Q: What does DFT (PBE) give for A15 PtV3 (Pm-3n, #223) ((110) biaxial strain, ε = +1.5%)?
A: The mass per unit volume is 10.21 g/cm³, the mean nearest-neighbour distance is 2.478 Å, the shortest Pt–neighbor distance in the first coordination shell is 2.674 Å, the longest Pt bond length in the first coordination shell is 2.720 Å and the strain component in the direction normal to (110) is -1.285 %.

Task: estimate the rev-vdW-DF2 result for Ge2Sn3S5Se5 (P3m1, #156).
Answer: mass per unit volume 5.035 g/cm³, mean nearest-neighbour distance 2.597 Å, cell length a 3.681 Å and average distance from the Ge site to its 6 nearest neighbors 2.530 Å

Task: estimate the DFT (PBEsol) result for Ga5InSbAs5 (P3m1, #156).
Answer: mass per unit volume 5.403 g/cm³, mean nearest-neighbour distance 2.473 Å, cell length a 4.109 Å, c 20.17 Å and average distance from the Sb site to its 4 nearest neighbors 2.633 Å

Task: estimate the DFT (PBE) result for ZrHfSi2 (P4/mmm, #123).
Answer: mass per unit volume 6.959 g/cm³, mean nearest-neighbour distance 2.689 Å, cell length a 3.803 Å, c 5.378 Å and average distance from the Si site to its 6 nearest neighbors 2.689 Å